Calculated properties

Compound, Space group, Theory, Electron DOS mass m_de [m0], Electron effective density of states (Nc) at 300 K [per cm³], Energy separation between the two lowest conduction bands [eV], Effective mass (holes) [m0], Valence-band density-of-states effective mass [m0], Effective density of states in the valence band at 300 K [per cm³]
CsLiSi2O5, No. 4, r2SCAN meta-GGA, 0.47, 8.1e+18, 1.71, 19, 17, 1.8e+21